DFT results

crystal	space group	case	method	remark	result
reaction SiClCH3* → CH3* + SiCl* on Ru/Si-terminated CsCl-type RuSi(110)	-	-	r2SCAN+rVV10//rev-vdW-DF2	not checked against measurements	Δ_rE for separately adsorbed species 0.77 eV
cubic NiAl	#221	step along [011] on the Al-terminated (100) surface, unreconstructed, one layer high, from the vicinal (2 -1 1) surface with terraces 4.0 Å wide, lowest-energy edge termination in PBEsol at midway chemical potentials, whose least coordinated atom is Al with 6 neighbours, stoichiometric	RPBE on rescaled PBEsol geometries	the same calculation in r2SCAN+rVV10 missed its lab check	step energy per repeat unit along the edge 391 meV; step formation energy β per unit length 94.9 meV/Å
gaseous IrF3(NH2)	-	name: amidotrifluoroiridium	ωB97M-V//ωB97X-D3(BJ)	spin-contaminated	N 2p contribution to the orbital from which the electron is removed in vertical ionisation 81 %; Ir 5d contribution to the orbital from which the electron is removed in vertical ionisation 16 %; root-mean-square orbital radius r_rms of the electron removed by vertical ionization 1.3 angstrom
amorphous Al2O3 with 7.2×10¹⁴ OH/cm²	-	reaction O-H* + HfCp(OMe)3 → O-Hf(OMe)3* + CpH (HfCp(OMe)3 = (cyclopentadienyl)trimethoxohafnium), 1.11 nm² cell, gas at 10 Pa	transition-state theory on rev-vdW-DF2//r2SCAN+rVV10	this method missed its lab check on sticking probabilities; a higher saddle may lie on the way; a lower path may exist; crowded by its periodic images; one patch of a glass that a learned potential made; other bonds change too; the slab has a lower form; with estimated vibrations	log10 of the surface reaction rate constant relative to the adsorbed state, k in s⁻¹, T = 250 °C 3.2
pristine copper (111) substrate	-	Ru atom (bonded to 7 C) of intact adsorbed tricarbonyl(1,3-cyclohexadiene)ruthenium, coverage 1.14 per nm²	r2SCAN on r2SCAN+rVV10 geometries	at best metastable, as a reacted form is lower	ground-state QTAIM charge of Ru 0.62 e; Bader charge on Ru in the core-hole state, including the charge of the hole 0.26 e; change in adsorbate Bader electron population from the ground state to the core-hole state (overestimates electron transfer) 0.93
a 6-atom Pt cluster on Ag(111)	-	lowest form found, unreacted with the surface	PBEsol	the same calculation in r2SCAN+rVV10 missed its lab check; rests on an intact structure that is metastable against reacting with the surface	energy required to break up into separate 4- and 2-atom clusters on the surface 2.51 eV
Zn_6 cluster adsorbed on W(110)	-	lowest form found, unreacted with the surface	r2SCAN+rVV10	this method missed its lab check; a larger cell may hold a lower, longer shape	per-atom dissociation energy of the supported cluster into isolated adatoms 0.26 eV; detachment energy of one atom to an isolated adatom 0.41 eV; energy per metal atom referenced to the bulk phase of the metal -0.54 eV; E_bind per atom, free-atom reference (positive = stable) 2.22 eV; energy required to break up into separate 4- and 2-atom clusters on the surface 0.59 eV; energy required to break up into separate 3- and 3-atom clusters on the surface 0.68 eV
the reaction NH2* + O* → NH* + OH* on Mo(111)	-	-	r2SCAN+rVV10//rev-vdW-DF2	the same calculation in rev-vdW-DF2 missed its lab check	barrier height from the separately adsorbed reactants 0.83 eV